Calculated properties

hexagonal cesium lanthanum telluride (CsLaTe2) (space group P63/mmc, no. 194); DFT-PBEsol; ΔE_f -1.5 eV atom⁻¹
orthorhombic Co6GaAl5 intermetallic (space group Cmmm, no. 65), +1% biaxial strain in the (001) plane; optB88-vdW; N(E) within ~0.4 eV of E_F 0.527 states/eV per atom
cubic potassium lead fluoride (KPbF3) (space group Pm-3m, no. 221); DFT-HSE06; calculated band gap 3.6 eV
monoclinic nickel aluminum chloride (NiAlCl6) (space group C2/m, no. 12); r2SCAN+rVV10; net magnetization 0.1 μB per atom
cubic barium mercury molybdenum oxide (Ba2HgMoO6) (space group Fm-3m, no. 225); vdW-DF3-opt1; bulk modulus B_0 127 GPa
rhombohedral PtAl intermetallic (space group R-3m, no. 166), on the lattice of PtCu; DFT-r2SCAN; N(E) within ~0.2 eV of E_F 0.329 states/eV per atom; average v_F 8.130 10⁵ m/s; G_VRH 101.7 GPa; Young's modulus E in the Hill approximation 272.1 GPa; elastic constant C11 493.7 GPa; elastic constant C12 243.9 GPa
cubic niobium copper telluride (Nb4CuTe8) (space group F-43m, no. 216); DFT-PBEsol; cell volume per atom 25 Å3/atom
trigonal francium silver sulfide (FrAg3S2) (space group P-3m1, no. 164); DFT-PBEsol; Debye temperature (elastic) 123.4 K
orthorhombic scandium iron carbide (ScFeC2) (space group Amm2, no. 38), +0.8% biaxial strain in the (001) plane; HISS; N(E) within ~0.2 eV of E_F 0.241 states/eV per atom; degree of spin polarisation around E_F -43.14 %; largest local magnetic moment (spin contribution) 2.087 μB
B-type scandium(III) oxide; N12; calculated band gap 3.4 eV; vs measured: Sc2O3 (cubic, Ia-3): band gap 6.0 eV
orthorhombic lithium neptunium sulfide (Li3NpS4) (space group Fmmm, no. 69); DFT-HSE06 (remark: doubtful); calculated band gap 0.8 eV
4H-germanium carbide (space group P63mc, no. 186); DFT-PBEsol; lowest zone-centre optic mode frequency (negative when imaginary) 117.1 cm-1; average electronic part of the relative permittivity 8.014; orientationally averaged refractive index in the long-wavelength limit 2.831; refractive index difference n_e − n_o 0.041
trigonal rubidium lithium chromium iodide (Rb2LiCrI6) (space group P-3m1, no. 164), -1.5% biaxial strain in the (0001) plane; AM05; largest local magnetic moment (spin contribution) 2.985 μB
orthorhombic ScZr2Au3Al3 intermetallic (space group Amm2, no. 38), +2% biaxial strain in the (001) plane, other dimensions held; DFT-HSE06; calculated band gap 0.0 eV
hexagonal NaGaAsH (space group P63mc, no. 186); DFT-PBEsol; hole effective mass m_h* harmonically averaged over directions 0.191 m_e; median optical excitation energy 3.881 eV
tetragonal MgMn2Pt9 intermetallic (space group P4/mmm, no. 123); SevenNet-l3i5 (machine-learned potential); bulk modulus B_0 209 GPa
rhombohedral Ru2RhNi2Ga5 intermetallic (space group R-3m, no. 166), -1% uniaxial strain along [0001]; DFT-PBEsol; power reflection coefficient at 589 nm 47.58 %; real part of the complex refractive index at 589 nm 2.796; extinction coefficient at 589 nm 2.632; real part of the complex refractive index at 193 nm 2.441; extinction coefficient at 193 nm 2.360
rhombohedral InGa6N4As3 (space group R3m, no. 160); DFT-r2SCAN; N(E) within ~0.4 eV of E_F 0.090 states/eV per atom
monoclinic GaAl5P4Sb2 (space group Cm, no. 8), on the lattice of GaAl5P4As2; DFT-PBEsol; hole effective mass m_h* harmonically averaged over directions 0.312 m_e
triclinic PdS2Br6 (space group P-1, no. 2); r2SCAN+D3(BJ) (remark: doubtful); CBM effective mass 1.37 m_e
trigonal strontium silver sulfide (SrAg2S2) (space group P-3m1, no. 164); MS0; cell volume per atom 22 Å3/atom
monoclinic ordered Zr0.5Ti0.5AsSe (space group C2/c, no. 15); DFT-r2SCAN; ΔE_f -1.1 eV atom⁻¹
orthorhombic Sr2PdPtAu2Al4 (space group Amm2, no. 38); DFT-HSE06; cell volume per atom 21 Å3/atom
A15 Ta3Sn, +3% uniaxial strain along [111], other dimensions held; DFT-r2SCAN; N(E) within ~0.2 eV of E_F 1.024 states/eV per atom; total energy per atom referenced to zero strain 10.77 meV per atom; uniaxial stress σ (positive in tension) 5.932 GPa
BaSr2Ti3O9 (space group P-3m1), +1.6% uniaxial strain along [11-20]; SevenNet-0 (machine-learned potential); cell volume per atom 13 Å3/atom
CsRbPb2Br6 (space group P4/mmm), +1.2% shear strain between [110] and [001]; DFT-HSE06; average nearest-neighbour interatomic distance 3.217 angstrom; shortest Cs nearest-neighbour distance 4.204 angstrom; maximum first-shell Cs–neighbour separation r_max 4.243 angstrom
trigonal potassium ruthenium aluminum hydride (KRuAlH6) (space group P312, no. 149); evGW0@PBEsol; calculated minimum direct band gap 3.620 eV
CeAg2In Heusler compound; DFT-PBEsol; net magnetization 0.1 μB per atom
orthorhombic Au2Cu intermetallic (space group Cmcm, no. 63), +2% biaxial strain in the (001) plane, other dimensions held; DFT-r2SCAN; average nearest-neighbour interatomic distance 2.732 angstrom; shortest Au nearest-neighbour distance 2.724 angstrom; maximum first-shell Au–neighbour separation r_max 3.059 angstrom
tetragonal Ba4AsTe2I (space group I4/mmm, no. 139); DFT-r2SCAN; calculated band gap 1.0 eV
1T-zirconium(IV) telluride (space group P-3m1, no. 164), +0.8% uniaxial strain along [1-100]; DFT (LDA); N(E) within ~0.2 eV of E_F 0.328 states/eV per atom; average v_F 4.276 10⁵ m/s
Ta2Fe3Al (space group P4/mmm); OFR2 (remark: doubtful: it includes the strain energy of another functional's geometry); ΔE_f -0.3 eV atom⁻¹